DFT results

At the r²SCAN+rVV10 level, ScOF (R-3m) shows a formation energy per atom of -4.06 eV atom⁻¹.
According to r2SCAN meta-GGA, ScPd5Sn (P4/mmm) has a formation energy per atom of -0.71 eV atom⁻¹.
According to r2SCAN meta-GGA, CuGa5S8 (P-4) has a formation energy per atom of -0.78 eV atom⁻¹.
At the r2SCAN meta-GGA level, LiCu3AlSbO6 (C2) shows a formation energy per atom of -1.66 eV atom⁻¹.
At the r2SCAN meta-GGA level, Zn28PdO30 (P3) shows a formation energy per atom of -1.54 eV atom⁻¹.
At the r²SCAN+rVV10 level, TaSi2N4 (P-6m2) shows a formation energy per atom of -1.24 eV atom⁻¹.
According to r2SCAN meta-GGA, Zr7WB16 (R-3m) has a formation energy per atom of -0.96 eV atom⁻¹.
According to r²SCAN+rVV10, Cs2C2O4 (P21/c) has a formation energy per atom of -1.72 eV atom⁻¹.
According to r2SCAN meta-GGA, CuF3 (Fd-3m) has a formation energy per atom of -1.64 eV atom⁻¹.
According to r2SCAN meta-GGA, CoNi2 (P-3m1) has a formation energy per atom of 0.00 eV atom⁻¹.
At the HSE06+D3 level, GaClF2 (P4212) shows a formation energy per atom of -2.20 eV atom⁻¹.
At the r2SCAN meta-GGA level, LiBa2Y2Os6Si6 (I4/mmm) shows a formation energy per atom of -0.62 eV atom⁻¹.